monoclinic (P21/c) Hf0.5Zr0.5O2, clamped to the polar phase's (111) plane at 0% biaxial strain, in its own lowest orientation, one quasi-random Hf16Zr16O64 cell by HSE06 on r2SCAN+rVV10 geometries (remark: not checked against measurements; the monoclinic phase is strongly distorted) => energy referenced to the polar Pca21 film 13.2 meV per formula unit
SiMe2(NMe2)2 adsorbed on AlN(0001), with NH2 on three in four of the top Al atoms and NH3 on the rest, coverage 1.00 per nm², intact by HSE06-D3//r2SCAN+rVV10 (remark: not checked against measurements; the slab has an unscreened polarization field) => adsorption energy, defined as E(adsorbate/surface) − E(surface) − E(free adsorbate) -0.59 eV
Ru(C2H4)(a) → Ru(a) + C2H4(a) on the (10-15) face of ruthenium by RPBE//rev-vdW-DF2 (remark: no saddle was found on the path) => maximum energy along the proposed reaction path, relative to the adsorbed reactant 0.24 eV
intermetallic Nb5Ga3 in I4/mcm, tetragonal, r2SCAN-relaxed structure by HSE06 + Boltzmann transport with a constant mean free path (remark: the same calculation in r2SCAN missed its lab check; may not be converged; so anisotropic that a polycrystal's value can lie far from the mean) => 295 K Hall concentration (unsigned, from the mean Hall coefficient) 3.42 ×10²² cm⁻³, Hall mobility per nm of mean free path at 295 K 0.805 cm2/V·s
rhodium, substitutional tin by r²SCAN (remark: the same calculation in PBEsol missed its lab check) => V_rel 5.4 Å³, dE_f/dε for biaxial strain in the (111) plane, tension positive -139 meV/%, dE_f/dε (uniaxial stress ∥ [100], tensile ε > 0) -37 meV/%
one Mo atom on free-standing graphene with a four-atom hole (one C and its three neighbours) whose 6 rim atoms each carry one H by RPBE on r2SCAN+rVV10 geometries (remark: not checked against measurements; may not be converged; leaving the opening costs more) => penetration barrier through the sheet from the landing site 0.32 eV
a-InGaZnO4 at a low density of 5.24 g/cm³, O atom (bonded to 2 In and 1 Ga; 2.80 Å from the defect) at interstitial H (charge -1; as H on metal; nearest metals In at 1.9 Å, In at 2.1 Å, Ga at 3.1 Å, Zn at 3.3 Å and Zn at 3.5 Å) by r²SCAN (remark: not checked against measurements; a learned potential made the glass; usually not the lowest form at this charge; without the cell's charged background, about 0.2 eV higher per unit of positive charge; with the core hole its sign may differ) => initial-state O 1s core-level shift (CLS) from the mean O binding energy in the defect-free film -0.01 eV, initial-state O 1s core-level shift (CLS) from the same atom's binding energy in the pristine structure -0.47 eV
monoclinic hafnium oxide in P21/c, monoclinic, vacancy–lanthanum defect pair (V_O–La_Hf), charge -2, spin 1/2, on the O site with 3 Hf at a mean 2.08 Å, about C1 symmetry, nucleus: O with 4 Hf at 2.14 to 2.23 Å, 2.2 Å from the atom with the most spin by HSE06 => principal component of A(¹⁷O) with the smallest absolute value 2.09 MHz, principal component of A(¹⁷O) with the second-largest magnitude 3.44 MHz, oxygen-17 hyperfine interaction tensor eigenvalue farthest from zero -10.2 MHz, core contribution to the ¹⁷O Fermi contact term 2.19 MHz
a-Ta2O5 (4.7 OH/nm²), reaction O-H* + MoO2Cl2 → O-MoOCl2(OH)* at a full inhibitor layer of trimethoxy(propyl)silane (bound by Si(nPr)(OMe)3 + H* → SiC5H13O2* + CH4O; 1.6 per nm²), surface cell area 1.27 nm², p = 10 Pa by transition-state theory on HSE06-D3(BJ)//r2SCAN+rVV10 (remark: not checked against measurements; one patch of a glass that a learned potential made; the product can fall back, so it assumes a further step that takes 1 s; the slab has a lower form; with estimated vibrations) => log10 of the site-normalised net rate (s⁻¹) at 250 °C, parallel reactions not considered -4.5, log10 of the site-normalised net rate (s⁻¹) at 400 °C, parallel reactions not considered -6.0, log10 of the site-normalised net rate (s⁻¹) at 550 °C, parallel reactions not considered -7.4
dissociation of adsorbed SiH3 into adsorbed SiH2 and H on Mo(110) by harmonic transition-state theory on r2SCAN+rVV10//rev-vdW-DF2 (remark: the same calculation in rev-vdW-DF2 missed its lab check on barriers) => log₁₀ of the forward rate constant kf (s⁻¹) at 200 °C 12.1, log₁₀ of the forward rate constant kf (s⁻¹) at 300 °C 12.3, log₁₀ of the forward rate constant kf (s⁻¹) at 400 °C 12.4, log10 of the reverse rate constant in s⁻¹ at 300 °C, per site at unit coverages 8.1
Y + I system (two neutral atoms in free space), lowest-lying state found, unrestricted orbitals by scalar-relativistic r2SCAN => spin-squared expectation value ⟨S²⟩ at 0.35 Å 2.11, spin-squared expectation value ⟨S²⟩ at 0.4 Å 0.00, spin-squared expectation value ⟨S²⟩ at 0.45 Å 0.00, spin-squared expectation value ⟨S²⟩ at 0.5 Å 6.02, spin-squared expectation value ⟨S²⟩ at 0.6 Å 0.00, spin-squared expectation value ⟨S²⟩ at 0.7 Å 0.00
gas-phase dissociative ionization e⁻ + Sn(OtBu)2 → Sn(OtBu) + OtBu⁺ (rearranged) + 2 e⁻ by ωB97M-V//ωB97X-D3(BJ) (remark: not checked against measurements) => reaction threshold energy from thermochemistry at 0 K 9.39 eV
MoF6 adsorbed on the silicon-terminated (112) face of tetragonal MoSi2 already covered with 9.7 fluorine atoms per square nanometer, 1.24 nm² of surface per periodic cell by optB88-vdW//rev-vdW-DF2 (remark: the same calculation in rev-vdW-DF2 missed its lab check on clean surfaces; the surface itself rearranges; the layer rearranges into a higher form than its reference, and a lower one may exist; an adsorbed state may be short-lived; may include a further rebuilding of the surface) => energy of adsorption (negative = exothermic) -1.12 eV
indium gallium oxide (amorphous, 2 In per 1 Ga), O atom (bonded to 1 In and 2 Ga; 2.93 Å from the defect) at an O vacancy holding one H (charge +1; as H on metal; the missing O was bonded to 1 In and 2 Ga; nearest metals Ga at 2.1 Å, Ga at 2.5 Å, In at 3.1 Å, Ga at 3.2 Å and Ga at 3.6 Å) by r²SCAN (remark: such values missed their lab check; a learned potential made the glass) => ¹⁷O quadrupole coupling C_Q (eQV_zz/h) 6.91 MHz, asymmetry parameter of the nuclear quadrupole interaction 0.15
dried a-SiO2 with strained, exposed Si atoms and 1.4 free OH groups per nm², C atom (bonded to 2 H and 2 C; the lower in binding energy of 2 such) of intact adsorbed BuSH, areal coverage of 0.69 per square nanometer by r2SCAN ΔSCF on r2SCAN+rVV10 geometries (remark: not checked against measurements; one small patch, and a learned potential made the glass; the surface is metastable, as it has a lower form) => core-level C 1s binding-energy shift (relative to C bonded to 2 H and 2 C in gaseous BuSH, 1.52 and 1.53 Å from its heavy neighbours) 0.04 eV, initial-state part of the C 1s shift (relative to C bonded to 2 H and 2 C in gaseous BuSH, 1.52 and 1.53 Å from its heavy neighbours) 0.80 eV, final-state (screening) part of the C 1s shift (relative to C bonded to 2 H and 2 C in gaseous BuSH, 1.52 and 1.53 Å from its heavy neighbours) -0.76 eV
the gas-phase protolysis IrF6 + HCl → IrClF5 + HF by CCSD(T)//ωB97X-D3(BJ) (remark: the same calculation in ωB97M-V missed its lab check on transition metals' reaction enthalpies; strong spin-orbit coupling is left out) => 298 K reaction enthalpy -39.9 kJ/mol
gas-phase reaction Ga(OEt)3 + H2S → Ga(OEt)2(SH) + EtOH by ωB97M-V//PBE0-D3(BJ) (remark: not checked against measurements) => ΔH_298K for the reaction -32.9 kJ/mol, ΔGr at 298 K and 1 bar -42 kJ/mol, ΔGr at 500 K and 1 bar -50 kJ/mol, ΔGr at 700 K and 1 bar -58 kJ/mol
titanium disilicide in Fddd, orthorhombic, titanium-on-silicon antisite, a shortest, b intermediate, c longest by PBEsol + defect scattering theory (remark: not checked against measurements) => average residual resistivity per at.% over crystal directions, dilute limit 27.8 μΩ cm per at.%
the C11b WSi2(110) / 4 atomic planes of rock-salt TiN(001) / C11b WSi2(110) junction, listed from the bottom up, matched at 6:12:6 surface cells, strained by up to 2.3%, each crystal's close-packed rows turned from the last one's by 3° then 3° by r²SCAN (remark: an idealized interface) => interlayer spacing at the bottom WSi2/TiN interface 2.55 Å, minimum Si-N distance at the interface between the lower WSi2 and the TiN 1.97 Å, minimum Si-Ti distance at the interface between the lower WSi2 and the TiN 2.58 Å, minimum W-N distance at the interface between the lower WSi2 and the TiN 2.31 Å, minimum W-Ti distance at the interface between the lower WSi2 and the TiN 2.68 Å
Si0.5Ge0.5(100)-p(2×2) (clean, buckled dimers), one impact of a neutral 25 eV Ar atom, incident along the normal, aimed at a point 0.1 Å from the middle of the widest gap between the top atoms, on a line that passes 0.51 Å from Ge 2.9 Å below the top and 1.52 Å from Ge 4.3 Å below the top, slab at 0 K, depths below the host's highest atom, negative above it by r2SCAN molecular dynamics (remark: one trajectory, not a mean) => depth of the incident particle at 1.2 fs -2.12 Å, depth of the incident particle at 7.1 fs -1.47 Å, depth of the incident particle at 13 fs -0.82 Å, depth of the incident particle at 19 fs -0.17 Å, depth of the incident particle at 25.2 fs 0.47 Å, depth of the incident particle at 32.2 fs 1.11 Å
second intermediate in the aqueous cleavage of the Ge-Si bond of Ge(OSiH3)2(SiH3)-SiH3 (a cluster model of SiGe under its native oxide) by HF2⁻, 3 further explicit waters, etchant at 1 mol/L, associative path; at this point: with the bond broken and a new group on the center by B3LYP-D4/C-PCM => Ge(central)–Si(leaving) bond length 3.908 Å, interatomic distance between Ge and F in the new bond 1.805 Å, entering group–reaction centre–leaving group bond angle 170 °
F⁻ + HfF(NH2)⁺ ion-pair channel of gas-phase HfF2(NH2) under electron impact by ωB97M-V//ωB97X-D3(BJ) (remark: not checked against measurements) => reaction threshold energy from thermochemistry at 0 K 10.30 eV
clean Mo(110) vs. β-Si3N4(0001) bearing 6.0 OH/nm² and 6.0 NH/nm², initial uptake of MoCl5 after the inhibitor (dimethylamino)trimethylsilane (100 Pa; a layer with a one-molecule gap in each cell wherever it stays), at 10 Pa precursor by transition-state theory on r2SCAN+rVV10 (no better than guessing on published processes) (remark: this method missed its lab check on sticking probabilities; first steps on ideal surfaces, not a film's selectivity; the slab has a lower form; this approach missed its lab check on selectivity; uptake on Mo(110) may be too high; uptake on hydroxylated Si3N4 is rough) => base-10 logarithm of the Mo(110)-to-hydroxylated-Si3N4 uptake rate ratio at 250 °C 2.4, base-10 logarithm of the Mo(110)-to-hydroxylated-Si3N4 uptake rate ratio at 400 °C 2.9, base-10 logarithm of the Mo(110)-to-hydroxylated-Si3N4 uptake rate ratio at 550 °C 3.1
YPtSi (yttrium platinum silicide) in Pnma, orthorhombic, crystal structure from r2SCAN, cell edges b, a, c in order of increasing length by HSE06 + Boltzmann transport with a constant relaxation time (remark: the same calculation in r2SCAN missed its lab check on Hall coefficients for a constant mean free path; a component's sign depends on the scattering that is assumed; so anisotropic that a polycrystal's value can lie far from the mean) => ordinary Hall coefficient for B ∥ a and ωcτ ≪ 1 at 295 K (RH < 0 for electrons) 6.42 ×10⁻¹⁰ m³/C, ordinary RH at 295 K (H ∥ b, low-field limit, negative if electron-like) 0.412 ×10⁻¹⁰ m³/C, normal Hall coefficient at 295 K in a weak magnetic field parallel to c (negative for n-type conduction) 3.76 ×10⁻¹⁰ m³/C, low-field ordinary Hall constant at 295 K, averaged over field directions (positive if hole-like) 3.53 ×10⁻¹⁰ m³/C